| formula | space group | system | functional | remark | result |
|---|---|---|---|---|---|
| near-interface N-Si2 dangling bond in the Si₃N₄/Si(001) system | - | 0.1 Å into the Si from interface 2, total charge +1, reaction: N-H → bare N + H in a nearby bond | r²SCAN + harmonic transition-state theory | one path at one site in one model; a carrier stays in the bands, so the reacting atoms have another charge; only H's modes are counted; no tunnelling; not checked against measurements | kH/kD for the forward reaction at 125 °C 3.8; kH/kD for the forward reaction at 400 °C 2.4 |
| Pt₂Al | Pnma | structure optimized with r2SCAN, axes chosen so that c > a > b | DFT-r2SCAN | - | ballistic conductance per unit area across the (001) plane 0.539 ×10¹⁵ S/m²; ballistic conductance per unit area across the (100) plane 0.371 ×10¹⁵ S/m²; ballistic conductance per unit area across the (010) plane 0.487 ×10¹⁵ S/m²; ballistic conductance per unit area across the (110) plane 0.451 ×10¹⁵ S/m²; ballistic conductance per unit area across the (101) plane 0.432 ×10¹⁵ S/m²; ballistic conductance per unit area across the (011) plane 0.516 ×10¹⁵ S/m² |
| wurtzite GaN with Sc on 41.7% of the cation sites | - | (0001) film at +1% biaxial strain, one quasi-random Ga28Sc20N48 cell | DFT-PBEsol | the same calculation in HSE06 missed its lab check | calculated band gap (counting any defect levels) 2.43 eV |
| ZrO₂(1̄11) (monoclinic, clean surface) | - | C atom (bonded to 3 H and N; C-N 1.46 Å) of intact adsorbed Hf(NMe2)4, coverage 0.75 × 10¹⁴ cm⁻² | r²SCAN+rVV10 | - | C-H bond length (min) 1.10 Å; longest C-H bond distance 1.11 Å; height relative to the topmost heavy atom of the surface before adsorption 1.3 Å |
| alpha-quartz silica | - | substitutional zinc impurity at the silicon site (ZnSi), charge -1, spin 1/2, about C2 symmetry, nucleus: O with 1 Si at 1.59 Å and 1 Zn at 1.86 Å, with the most spin, mean of 4 alike | PBEsol on HSE06 geometries | - | ¹⁷O hyperfine coupling (Axx + Ayy + Azz)/3 -7.38 MHz; b(¹⁷O) in A∥ = a + 2b -27.8 MHz; atomic spin population (Voronoi partitioning) 0.183 electrons |
| O on an interstitial site at the (113) twin boundary in C54-structured TiSi₂ | - | most stable interstitial site, one solute atom per 0.72 nm², with a the shortest axis and c the longest | DFT-r2SCAN | not checked against measurements | ΔE_seg (bulk interstitial reference in TiSi₂, negative = segregation favored) -2.10 eV |
| isolated neutral Ar–Cd diatomic system | - | vs. Ecm, classical scattering on the repulsive part of V(r), lowest state found | scalar-relativistic r²SCAN | not checked against measurements | transport cross-section σtr at E = 100 eV 4.24 Å²; transport cross-section σtr at E = 300 eV 2.52 Å²; transport cross-section σtr at E = 1000 eV 1.34 Å² |
| Ga-doped SrHfO₃ perovskite with 1 Ga on Hf sites and 1 interstitial hydrogen per 8 f.u. | - | lowest-energy config. found, stress = 0, SG P1, pseudocubic a ≤ b ≤ c | DFT (LDA) | not checked against measurements | cell parameter a 4.014 Å; b-axis length 4.023 Å; cell parameter along the c axis 4.034 Å; volume per f.u. 65.13 Å^3; mean angle subtended at a shared anion by adjacent octahedral cations 156.1 °; greatest deviation of any interaxial angle from 90° 0.5 ° |
| Nb₅Sb₄ | I4/m | relaxed using the r2SCAN functional | r²SCAN + SOC + Boltzmann transport with a constant mean free path | not checked against measurements | orbital contribution to the transverse MR ratio (3-axis avg., B·λ = 100 T·nm) 3.2 %; orbital contribution to the transverse MR ratio (3-axis avg., B·λ = 1000 T·nm) 91 %; orbital Δρ/ρ (B ∥ I, three-axis average, Bℓ = 100 T nm) 2.6 %; orbital Δρ/ρ (B ∥ I, three-axis average, Bℓ = 1000 T nm) 58 % |
| HfO₂/Ga-terminated GaAs(001) | - | Ga atom (bonded to 2 O at 1.82 to 1.88 Å and 2 As at 2.39 to 2.42 Å; 0.8 Å into the GaAs from the interface) in a stack | HSE06 ΔSCF | atoms' shifts narrowly missed their lab check; one small model of the interface | Ga 2p binding energy shift relative to the average inside the GaAs layer 0.01 eV |
| the reaction HCHO* → CH2* + O* on Mo(321) | - | - | RPBE//rev-vdW-DF2 | not checked against measurements | reaction energy with each species adsorbed separately -1.28 eV |
| monoclinic hafnium oxide | P2₁/c | substitutional ruthenium impurity at the hafnium site (RuHf), charge -1, spin 1/2, about C1 symmetry, nucleus: Hf with 7 O at 2.04 to 2.25 Å, 3.32 Å from the atom with the most spin | DFT-HSE06 | hardly checked against measurements for such a metal; the isotropic part lacks core polarization | ¹⁷⁷Hf principal hyperfine coupling constant (smallest in magnitude) 9.80 MHz; hafnium-177 hyperfine interaction tensor eigenvalue with the middle absolute value 9.94 MHz; largest-magnitude principal value of the ¹⁷⁷Hf hyperfine tensor 11.6 MHz |
| beta-silicon nitride | - | nitrogen–silicon divacancy (VN–VSi), lowest-energy structure taken separately for each charge | DD-r²SCAN | not checked against measurements | relaxation volume ΔV_rel of the -3 charge state, Fermi energy at the valence band edge -1.2 Å^3; relaxation volume for q = -3, EF at the CBM -7.9 Å^3; gradient of formation energy against tensile biaxial strain, (001) plane, charge -3, p-type limit (EF at VBM) 150 meV/%; lowest slope of formation energy vs. tensile strain among defect orientations, uniaxial stress along [100], charge -3, Fermi level at the valence band maximum -47 meV/%; maximum strain derivative of the defect formation energy over orientations, uniaxial tension along [100], charge state -3, Fermi level at the VBM 101 meV/% |
| YRh₂Si₂ | I4/mmm | relaxed using the r2SCAN functional | DFT-HSE06 | - | ρ₀λ product along a (constant mean free path approximation) 20.5 ×10⁻¹⁶ Ω m²; ρ₀λ product along c (constant mean free path approximation) 11.7 ×10⁻¹⁶ Ω m²; product of bulk resistivity and electron mean free path ρ0λ (constant λ, conductivity averaged over directions) 16.4 ×10⁻¹⁶ Ω m² |
| bare TiN(100) | - | reaction Hf(NEtMe)4 → C12H31HfN4* + H* (by C-H scission, with the H going to the surface's N; Hf(NEtMe)4 = tetrakis(ethylmethylamido)hafnium), 1.16 nm² cell, gas at 10 Pa | transition-state theory on rev-vdW-DF2//r²SCAN+rVV10 | this method missed its lab check on sticking probabilities; crowded by its periodic images; the product can fall back, so it assumes a further step that takes 1 s; with estimated vibrations | log10 of the site-normalised net rate (s⁻¹) at 150 °C, parallel reactions not considered -13.2; log10 of the site-normalised net rate (s⁻¹) at 250 °C, parallel reactions not considered -10.9; log10 of the site-normalised net rate (s⁻¹) at 350 °C, parallel reactions not considered -11.9; log10 of the site-normalised net rate (s⁻¹) at 450 °C, parallel reactions not considered -13.2 |
| an isolated pair of neutral Ga and W atoms | - | lowest electronic state found, the interaction energy over the bare nuclei's repulsion | scalar-relativistic r²SCAN | not checked against measurements; lacks spin-orbit coupling, which matters here | screening function at an interatomic distance of 1 Å 0.00515; screening function at an interatomic distance of 1.1 Å 0.00357; screening function at an interatomic distance of 1.2 Å 0.00247; screening function at an interatomic distance of 1.3 Å 0.00171; screening function at an interatomic distance of 1.4 Å 0.00118; screening function at an interatomic distance of 1.5 Å 0.000806 |
| Co | P63/mmc | free-standing 0.61 nm diameter [2-1-10] nanowire, 7 atoms per repeat | r²SCAN on rescaled PBEsol geometries | - | maximum atomic magnetic moment 2.06 Bohr magnetons; minimum atomic magnetic moment m_min (negative when opposite to the largest moment) 1.90 Bohr magnetons; net magnetic moment per 7-atom cell (sum of atomic moments) 13.87 Bohr magnetons |
| amorphous In-Zn mixed oxide with a molar In-to-Zn ratio of 1:1 | - | In atom (bonded to 5 O; to 6 O without the defect; 2.57 Å from the defect) at an O vacancy (charge +2; the missing O was bonded to 3 In and 1 Zn; nearest metals Zn at 2.1 Å, In at 2.4 Å, In at 2.6 Å, In at 2.7 Å and Zn at 2.8 Å) | DFT-r2SCAN | not checked against measurements; a learned potential made the glass; without the cell's charged background, about 0.2 eV higher per unit of positive charge; with the core hole its sign may differ | initial-state contribution to the In 1s binding energy shift from the average over In atoms in the defect-free film 0.06 eV; initial-state indium 1s core-electron binding energy minus that of the same atom without the defect 0.27 eV |
| NiCl₂ (101̄4) surface | - | reaction Ni* + 2 Cl* + CH4(g) → Ni vacancy + NiCl(CH3)(g) + HCl(g) at a top Ni atom (originally bonded to 5 Cl), 1.44 nm² surface cell | ωB97M-V//r²SCAN+rVV10 | r2SCAN+rVV10 missed its lab check on which materials etch | net reaction energy per atom removed 5.25 eV |
| V_O defect in the interface region of a-HfO₂ on a-InGa₃Zn₂O₈ | - | layer: amorphous HfO₂, distance from interface 2: 5.5 Å, bonded atoms: 4 Hf | HISS | one site in one model; one charge is only metastable; the same calculation in HSE06 missed its lab check | Et − Ev (+1/0), a-InGa₃Zn₂O₈ 4.37 eV |
| Li₂Ga | Cmcm | after r2SCAN structural relaxation, unit cell with c < a < b | LAK + Boltzmann transport with a constant mean free path | the same calculation in r2SCAN missed its lab check | apparent carrier conc. n_Hall at 295 K (from magnitude of avg. RH) 4.15 ×10²² cm⁻³; Hall mobility per nm of mean free path at 295 K 0.980 cm²/(V s) |
| interstitial H in the +1 charge state bonded to N at a (213̄0) 180° domain wall in wurtzite-phase GaN | - | IDB* wall with one kink per 2.5 unit cells, moving by kink propagation, q = +1, wall area per defect 87 Å² | PBEsol on r²SCAN+rVV10 geometries | not checked against measurements | barrier to domain-wall motion in the defect-free reference, same wall area 1.095 eV |
| gas-phase reaction Al(N(CH3)2)3 → Al(N(CH3)2) + CH3N(CH3)N(CH3)CH3 | - | - | r²SCAN-D4//PBE0-D3(BJ) | not checked against measurements | enthalpy of reaction at 298 K 368.6 kJ/mol |
| complexation reaction [Hf(OH)₄(H₂O)₂] + HF ⇌ [HfF(OH)₃(H₂O)₂] + H₂O in aqueous medium | - | - | r²SCAN-D4/SMD//B3LYP-D4 with no outer waters | not checked against measurements, and ωB97M-V/SMD's mean absolute error on binding constants is 8.1 log units | log Keq at 25 °C 12.6 |